First-principles data

SrTiO<sub>3</sub> perovskite (I4cm phase under (001) epitaxial strain to match SrVO<sub>3</sub>) was studied in PBEsol (remark: not checked against measurements), where its lowest zone-center optical phonon frequency of the 20-atom cell without LO-TO splitting equals 92 1/cm and its highest long-wavelength optical phonon frequency (20-atom cell, no longitudinal-transverse splitting) equals 837 1/cm. Within r2SCAN+rVV10, the reaction MoOCl3* + H2 → MoHOCl2* + HCl on amorphous HfO2 with 6.7 OH per nm², carrying the product of MoOCl4 → MoOCl3* + Cl* (1.19 nm² cell) (remark: not checked against measurements; a lower path may exist; one patch of a glass that a learned potential made; the precursor's own reaction is doubtful; the reference surface relaxed to a lower form) is found to have an activation barrier from the adsorbed state of 1.21 eV and an energy of the transition state with respect to the separated reactants of 1.18 eV. the reaction MoF6* + SiH3* → MoF5* + SiH3F* on Mo(110) was studied in optB88-vdW//rev-vdW-DF2 (remark: the same calculation in rev-vdW-DF2 missed its lab check; an adsorbed state has a lower form, perhaps behind a barrier; only an estimate, as no saddle converged), where its activation energy relative to the separately adsorbed reactants equals 1.23 eV. gaseous Cp (name: cyclopentadienyl radical) was studied in ωB97M-V//ωB97X-D3(BJ) (remark: not checked against measurements), where its vertical ionization energy equals 8.44 eV, its vertical electron affinity equals 1.60 eV and its vertical electron detachment energy of the anion equals 1.98 eV. Within r2SCAN, (111) cleavage through a layer of substitutional P on Si sites in silicon [Fd-3m] (1.95 P atoms/nm² (1 per 4 primitive surface cells), charge-neutral supercell, cleaved between atomic layers 2.36 Å apart) (remark: on a k-mesh that may miss the band edges) is found to have a computed band gap at a rigid opening of 0.25 Å of 0.00 eV, a computed band gap at a rigid opening of 0.45 Å of 0.00 eV, a computed band gap at a rigid opening of 0.65 Å of 0.00 eV, a computed band gap at a rigid opening of 0.9 Å of 0.00 eV, a computed band gap at a rigid opening of 1.4 Å of 0.14 eV and a computed band gap at a rigid opening of 2.2 Å of 0.38 eV. Within ωB97X-D3(BJ), the transition-state structure for vapor-phase formation of W(NH<sub>2</sub>)Cl<sub>4</sub> and SiCl(OSiH<sub>3</sub>)<sub>3</sub> from WCl<sub>5</sub> and Si(NH<sub>2</sub>)(OSiH<sub>3</sub>)<sub>3</sub> (doublet path; second reactant: a molecular model of an amino group on oxide; surface modeled: silicon oxynitride) is found to have a r(Si–Cl) for the bond being formed of 2.13 Å and a MBO of the forming Si–Cl bond of 0.84. A C atom (in C3H6O; bonded to 3 H and C; C-C 1.51 Å) of reacted acetone (inserted into a surface Si-O bond) on amorphous SiO<sub>2</sub> bearing 4.1 OH groups per square nanometer (at a coverage of 0.69/nm²) was studied in PBEsol ΔSCF on r2SCAN+rVV10 geometries (remark: its lab check passed, but had no case like this; one small patch, and a learned potential made the glass; the surface is metastable, as it has a lower form; other products may be lower), where its C 1s core-electron binding energy (CEBE) from the adsorbate-free substrate's vacuum level on a scale anchored to one measured line equals 290.39 eV. Within HSE06, wurtzite-type ZnO containing Al at 12.5% of cation sites and charge-balancing cation vacancies at 6.25% of cation sites (single-domain, fully relaxed Zn<sub>39</sub>Al<sub>6</sub>O<sub>48</sub> supercell, one special quasi-random structure) (remark: not checked against measurements) is found to have a C11 of 193 GPa, a C12 of 103 GPa, a C13 of 88 GPa, a C33 of 189 GPa and a C44 of 43 GPa. Te-site Ga in free-standing 2H-MoTe<sub>2</sub> single layer was studied in r2SCAN+rVV10 (remark: not checked against measurements), where its E<sub>f</sub> (q = 0) vs. solid Ga and solid Te equals 2.10 eV. An In atom (with a share of the trapped electrons; neighbours O at 2.16, 2.30, 2.33 and 2.42 Å; nearest metal Zn at 2.66 Å; 3.46 Å from the defect) at interstitial H (charge -1; as a hydroxyl; nearest metals Zn at 2.3 Å, Zn at 2.6 Å, Zn at 2.6 Å, In at 2.7 Å and Zn at 2.9 Å) in amorphous InGaZnO<sub>4</sub> generated with a cooling rate of 3 K/ps was studied in r2SCAN (remark: a learned potential made the glass; metals trap two of the electrons, and in HSE06 such forms are almost never as stable as charge +1; includes a lasting rearrangement of the glass), where its increase in s-electron count within the atomic sphere relative to the same atom without the defect equals 0.20. Within r2SCAN+rVV10, the reaction SiH2Cl* → SiH2* + Cl* (decomposition of an adsorbed fragment; the group's Cl moves to a surface Si atom that is two bonds from its site, and its Si atom bonds to a surface Si atom that is two bonds from its site) at the two atoms of one dimer (Si-SiH2Cl and Si-Cl) on Si(001)-(2×1), otherwise clean, 1 subsurface C atom under the site (2.36 nm² simulation cell) (remark: a state with two lone dangling bonds may have a lower, spin-polarized form; other bonds change too) is found to have a zero-point energy correction to the reaction energy of -0.02 eV. Within HSE06, interstitial N in alpha-aluminum oxide [R-3c] (charge 0, spin 1/2, about C1 symmetry, nucleus: Al with 5 O at 1.83 to 2.08 Å and 1 N at 1.92 Å, 1.92 Å from the atom with the most spin) (remark: the isotropic part lacks core polarization) is found to have an isotropic ²⁷Al HFCC of -17.2 MHz and a ²⁷Al anisotropic hyperfine constant b (A∥ = a + 2b) of 0.69 MHz. Within ωB97X-D3(BJ), gaseous AlCl(OH)2 (name: chlorodihydroxoaluminium) is found to have a Hirshfeld charge on Al of 0.67 e, a Hirshfeld charge on Cl of -0.21 e and a net charge of each hydroxo group from Hirshfeld population analysis of -0.23 e. wet-chemical oxidation of the Si-H bond in Si(OH)<sub>3</sub>-H with aqueous PAA (peracetic acid) (reactants plus 3 explicit H2O, etchant conc. 1 M, multistep oxidative route) was studied in r2SCAN-D4/SMD//B3LYP-D4 (remark: this method missed its lab check; the change with temperature is unreliable), where its per-bond log10 TST rate (rate in s⁻¹) for 1 M etchant at T = 80 °C equals 3.3. unsaturated Si bond on an Si atom bonded to one Ge, one O and one Si near the interface of HfO<sub>2</sub>/SiO<sub>2</sub> on Si<sub>0.75</sub>Ge<sub>0.25</sub>(001) with the in-plane lattice constant of Si (0.6 Å into the Si0.75Ge0.25 from interface 1, the upper (001) face of Si0.75Ge0.25 against SiO2, total charge 0, reaction: Si-H + NH3 → Si-NH2 + H2) was studied in r2SCAN (remark: one path at one site in one model; an end point may not be fully relaxed; the products have a lower arrangement; only H's modes are counted; not checked against measurements), where its ZPE correction to the forward barrier (H) equals -0.106 eV, its ZPE correction to the forward barrier (D) equals -0.075 eV, its ΔE<sub>ZPE</sub>,rev (H) equals 0.025 eV, its ZPE correction to the reverse activation energy (D) equals 0.018 eV, its zero-point vibrational energy (ZPVE) correction to the energy of reaction, with H equals -0.132 eV and its difference in zero-point energy between products and reactants, with deuterium equals -0.093 eV. gaseous HNC (name: hydrogen isocyanide) was studied in r2SCAN-D4//ωB97X-D3(BJ), where its AIE equals 11.87 eV. Within TASK on r2SCAN geometries, In2O3 (Ia-3) with Lu on 6.25% of the In sites (1.9×10²¹ cm⁻³) (periodic array of neutral dopants, site beside 6 O, at the undoped r2SCAN lattice, site symmetry 2, no spin-orbit coupling) (remark: not checked against measurements; another form is close in energy, and other methods may prefer it) is found to have a doping-induced shift of the lowest sublevel of the split valence band edge of -0.093 eV, a Bloch spectral weight of the lowest level of the split VBM of 11 %, a doping-induced shift of the second-lowest sublevel of the split valence band edge of -0.010 eV and a share of the valence-band-edge spectral weight in the second-lowest split level of 82 %. Within r2SCAN, interstitial Pt in Pt2Al3 [P-3m1] (remark: not checked against measurements; a lower path may exist) is found to have a migration volume along c of 7.7 Å^3, an effective attempt frequency from the Vineyard formula, c direction of 4.1 THz and an absolute value of the imaginary vibrational frequency at the transition state for the jump along the c axis of 3.0 THz. Within PBEsol ΔSCF on r2SCAN+rVV10 geometries, a C atom (in C4H9S; bonded to 3 H and C) of reacted BuSH (split into C4H9S (on Zr) and H (on O)) on hydroxylated monoclinic ZrO<sub>2</sub> (-111) facet with 4.5 μ-OH groups per nm² (at a coverage of 0.75/nm²) (remark: not checked against measurements; other products may be lower) is found to have a core-level C 1s binding-energy shift (relative to C bonded to 3 H and C in gaseous BuSH) of -1.52 eV. An In atom (bonded to 6 O at 2.11 to 2.44 Å) in amorphous oxide of In and Ga in the atomic ratio 2:1 (no defects, quench #2) was studied in HSE06 on r2SCAN geometries (remark: such values missed their lab check, which had only other elements; a learned potential made the glass), where its C_Q (e²qQ/h) of ¹¹⁵In equals -245 MHz. SiGe (F-43m) with Al on 6.25% of the Ge sites (1.5×10²¹ cm⁻³) (ordered alloy, periodic array of neutral dopants, at the undoped r2SCAN lattice, no spin-orbit coupling) was studied in LAK on r2SCAN geometries (remark: the same calculation in HSE06 missed its lab check), where its conductivity effective mass of the undoped host with the same number of holes in the rigid-band model equals 0.363 mₑ and its ħω_p (unscreened, undoped host in the RBA, equal hole density) equals 2.36 eV. an isolated system of one neutral magnesium atom and one neutral manganese atom (most stable electronic state found within the spin-unrestricted approach) was studied in scalar-relativistic r2SCAN (remark: spin-contaminated, so the true ground state's may differ), where its N<sub>α</sub> − N<sub>β</sub> at R = 2.2 Å equals 5 and its N<sub>α</sub> − N<sub>β</sub> at R = 2.4 Å equals 5. the aqueous conversion of [Ag(C6H5N3)(H2O)3]⁺ (tetrahedral, singlet, ligand bound by 1 ring N, protonated at ring N) to [Ag(C6H5N3)(H2O)2]⁺ (T-shaped, singlet, ligand bound by 1 ring N, protonated at ring N) (balanced by liquid water; ligand, in any protonation state: benzotriazole) was studied in ωB97M-V/SMD//B3LYP-D4 with 12 explicit outer waters and a learned potential's vibrations (remark: not checked against measurements; unsure by about 10 kJ/mol), where its ΔG° at 25 °C equals 5.0 kJ/mol. Within CCSD(T)//ωB97X-D3(BJ), the gas-phase dissociative electron attachment e⁻ + Ti(NEtMe) → Ti + NEtMe⁻ (remark: not checked against measurements; a ground state's spin is unsure) is found to have a thermodynamic energy threshold E<sub>thr</sub> at 0 K of 2.20 eV. initially bare Si0.5Ge0.5(100), with buckled dimers (p(2×2)), after adsorbing 1.6 F per nm² (in-plane supercell area: 1.23 nm2) was studied in HSE06//r2SCAN+rVV10 (remark: one random arrangement of the alloy; r2SCAN+rVV10 missed its lab check on level shifts), where its ΔE<sub>vac</sub> vs. the unmodified surface (referenced to the potential deep in the slab) equals 0.38 eV. Within rev-vdW-DF2, adsorbed NH on the N/Ti-terminated (100) surface of TiN (periodic surface cell of 1.07 square nanometres) (remark: not checked against measurements) is found to have an average formation energy per adsorbate at a coverage of 0.9 nm⁻², relative to gas-phase NH<sub>3</sub> and H<sub>2</sub> of 0.63 eV and an average formation energy per adsorbate at a coverage of 3.7 nm⁻², relative to gas-phase NH<sub>3</sub> and H<sub>2</sub> of 0.72 eV. rutile TiO2 ((100) film strained 50% of the way to the lattice of IrO2, space group Pnn2, the ideal rutile cell's axes, single domain at 0 K and fixed strain) was studied in r2SCAN+rVV10 with PBEsol's Born charges and ε∞ (remark: this method missed its lab check; functionals give different space groups; the cell is polar, so this may be a frozen ferroelectric's response; undoped rutile TiO2 comes out much too soft), where its average static dielectric constant equals 172, its static dielectric constant perpendicular to the film equals 181, its ε<sub>a</sub>(0) equals 181, its b-axis static k value equals 175 and its static dielectric tensor component ε<sub>cc</sub> equals 161. Within HISS, N on O's site in amorphous In-Ga-Zn oxide (In:Ga:Zn = 10:1:1) (at an O site originally bonded to Zn at 2.03 Å, In at 2.13 Å, In at 2.16 Å, In at 2.37 Å, Fermi level at the conduction band minimum, against ½N2 and ½O2) (remark: a learned potential made the glass; not checked against measurements, and a related check on crystals missed; one site in one model; includes a lasting rearrangement of the glass) is found to have an E<sub>f</sub> (q = +1) of 5.50 eV. Within r2SCAN-D4//ωB97X-D3(BJ), an intermediate of the gas-phase addition Ta((CH3)3CN)(N(CH3)2)3 + BH3 → TaH(BH2NC(CH3)3)(N(CH3)2)3 (singlet, with both the old and the new bonds) (remark: not checked against measurements) is found to have a ΔH_298 with respect to the isolated reactants of -179.3 kJ/mol. Within HSE06, an adatom of Co on free-standing monolayer 2H-WSe2 (remark: such sites, shapes and spins missed their lab check) is found to have a spin magnetic moment per supercell, charge state +1 of 2 μB, a distance from Co to the nearest Se atom, charge state q = +1 of 2.38 Å, a h_Co above the outer atomic plane (q = +1) of 1.31 Å, a net atomic charge of Co from Bader analysis, charge state +1 of 0.59 e, a spin magnetic moment per supercell, charge state 0 of 3 μB and a distance from Co to the nearest Se atom, charge state q = 0 of 2.45 Å. SiC (polytype 4H, P63mc) with 7.6×10²⁰ cm⁻³ of Ge impurities at 1.56% occupancy of the Si sublattice (periodically repeated neutral dopants, h site coordinated by 4 C, r2SCAN lattice constants of the pristine host, site symmetry 3m, no SOC) was studied in HSE06 on r2SCAN geometries (remark: this method missed its lab check; another form is close in energy, and other methods may prefer it), where its computed E<sub>g</sub>(doped) − E<sub>g</sub>(undoped), taken between host-like band edges equals 0.006 eV. Within r2SCAN+rVV10 with PBEsol's Born charges and ε∞, anatase TiO2 with 1 Be for Ti and 1 O vacancy in 8 formula units (lowest arrangement found, stress-free, space group P1, the ideal anatase cell's axes a ≤ b, single domain at 0 K and fixed strain) (remark: this method missed its lab check) is found to have a b-axis large-signal dielectric constant κ for a ±1 MV/cm field swing of 28.4, an induced polarization along b at 1 MV/cm (stiffer sense) of 2.41 μC/cm2, a W<sub>st</sub> (1 MV/cm, E ∥ b, stiffer sense) of 1.20 J/cm³, a b-axis polarisation at 1 MV/cm relative to zero field (softer sense) of 2.44 μC/cm2 and a stored energy density at 1 MV/cm along the b axis for the softer field polarity of 1.21 J/cm³.